Simulation summary

* ordered Cs₀.₅Na₀.₅CdSb (P3̄m1): HSE06 density of states within about 0.4 eV of the Fermi level 0.042 states/eV per atom
* HfPtRuSi₂ (I4̄m2): PBEsol lowest optical phonon at the zone centre (negative if imaginary) 83.77 cm⁻¹
* MgPb₃S₄ (C2/m): SOGGA11-X calculated band gap 2.7 eV
* Ag₃PSe₄ (Pmn2₁), Si atom occupying a Se lattice site (Si_{Se}) (site 1 of 3), x_Si = 12.5%: HSE06 (remark: doubtful) net spin moment of the cell 0.497 μB, largest spin moment on one atom 0.094 μB
* Sc5Hf3N8 (R-3m): optB88-vdW density of states within about 0.4 eV of the Fermi level 0.205 states/eV per atom
* Al₂Co₃Ga₂(0001) (R3̄m), d_slab = 12.8 Å: HSE06 (remark: doubtful: it includes the strain energy of another functional's geometry) surface energy 1.6 J/m2
* LiO₆Si₂V(001) (C2/c), d_slab = 9.9 Å: r2SCAN electron affinity 5.1 eV
* Na2AgCl3 (Immm), (010) surface, 11.1 Å film: HSEsol calculated smallest direct gap 4.192 eV
* PdNi2Si3 (P4mm), Sb substituting for Si (site 1 of 6), 1 in 24: r2SCAN lattice constant a 3.223 Å, lattice constant c 14.55 Å, mean distance from the doped site to its 10 nearest neighbours 2.702 Å, change in volume per atom 2.104 %
* NiPt₃(110) (Pmmm), d_slab = 8.8 Å: r2SCAN+rVV10 work function 5.5 eV
* ordered ScTe₀.₅Se₀.₅ (P6̄m2): MS0 density of states within about 0.4 eV of the Fermi level 0.649 states/eV per atom
* Ba2AuSe (Pmmn): HSE06 (remark: doubtful: it includes the strain energy of another functional's geometry) formation energy -1.4 eV/atom
* CN₂Ti₂V (I4mm), B atom occupying a C lattice site (B_{C}), 1 out of 5: PBEsol substitution energy 0.9 eV
* Ge₂Nb (P3₂12), vanadium atom occupying a Nb lattice site, 1 out of 9: vdW-DF3-opt1 (remark: doubtful: it includes the strain energy of another functional's geometry) substitution energy 0.7 eV
* ordered Ga₀.₈₇₅Al₀.₁₂₅As₀.₂₅Sb₀.₇₅ (Pm), neutral vacant Ga site (Va_{Ga}) (site 7 of 7), 32 atoms per supercell, pure elements as reference: PBEsol formation energy 2.1 eV
* Ge2SbTe4 (C2/m): PET-OMat-S (machine-learned potential) (remark: without LO-TO splitting) highest zone-center phonon frequency 181 cm-1
* N₂Ti₄Zr (R3̄m), neutral Zr-on-Ti antisite (Zr_{Ti}) (site 1 of 2), 28 atoms per supercell, pure elements as reference: MS-B86bl (remark: doubtful: it includes the strain energy of another functional's geometry) formation energy 0.3 eV
* AlRe₈TiZr₂ (P3m1): r2SCAN volume 17 Å³/atom
* C₄Hf₃V (Pm3̄m): PBEsol+DMFT largest lasting moment of a d shell in the paramagnet 0.180 μB, largest instantaneous moment of a d shell 1.754 μB
* ordered Rb₀.₄Na₀.₆Br(010) (C2/m), d_slab = 6.7 Å: PBEsol electron affinity 2.1 eV
* ordered Ge₀.₄₃₇₅Si₀.₅₆₂₅ (Cm), neutral vacant Si site (Va_{Si}) (site 7 of 9), in the germanium-rich limit, using a cell of 48 atoms: r2SCAN (remark: doubtful) formation energy 3.9 eV
* FeSi (Pm3̄m): PBEsol+DMFT largest lasting moment of a d shell in the paramagnet 0.128 μB, largest instantaneous moment of a d shell 1.553 μB
* L21 AlCo₂Ti, Ge atom occupying an Al lattice site (Ge_{Al}), 1 out of 8: PBEsol substitution energy 0.2 eV
* Pd2Au2Ag3 (C2/m), (110) surface, 11.0 Å film: r2SCAN calculated band gap 0.0 eV
* RhNi3 (I4/mmm), (100) surface, 5.3 Å film: HSEsol calculated band gap 0.0 eV
* Hf3TiPt6Ni6 (Fmm2): PBEsol volume 14 Å³/atom
* ZrTeHI, Sb substituting for Te in a sheet, 1 in 9: PBEsol net spin moment of the cell 1 μB, largest spin moment on one atom 0.242 μB
* F₅K₂NaOTi (I4mm), neutral vacant K site (Va_{K}), calculated in a cell of 30 atoms: DD-RSH-CAM net spin moment of the cell 1 μB
* half-Heusler GePtTi, Rh atom occupying a Ge lattice site (Rh_{Ge}), 1 out of 8: MVS calculated gap between filled and empty levels 0.000 eV
* Se₃V₂ (C2/m), sheet, layer count 1: rVV10 formation energy -0.6 eV/atom
* BaCaLaNbO₆ (Cm): PBEsol volume 15 Å³/atom
* VIrCoAl (F-43m): PBEsol+DMFT largest lasting moment of a d shell in the paramagnet 1.230 μB, largest instantaneous moment of a d shell 1.854 μB